DFT results

Compound, Case, Theory, Result
(011) wall between head-to-tail 90° domains in the polar o-phase (Pca21) of Hf0.5Zr0.5O2, "a twin that exchanges b and c, by the operation (a,c,b), cations ordered in planes that alternate along a", r2SCAN+rVV10, Hf mean bond length (domain interior) 2.144 Å; Zr mean bond length (domain interior) 2.159 Å; mean Hf bond length at the domain wall 2.150 Å; mean Zr bond length at the domain wall 2.161 Å; mean Zr bond length at the transition state for domain-wall motion 2.177 Å; mean Hf bond length at the transition state for domain-wall motion 2.132 Å
180° ferroelectric domain wall parallel to (010) in the polar orthorhombic (Pca2_1) phase of Hf0.944Y0.028Nb0.028O2, "with the tetragonal pattern kept and the polar layers in register, one random arrangement of 216 sites", r2SCAN+rVV10, Hf mean bond length (domain interior) 2.145 Å; Y mean bond length (domain interior) 2.270 Å; Nb mean bond length (domain interior) 2.072 Å; mean Hf bond length at the domain wall 2.150 Å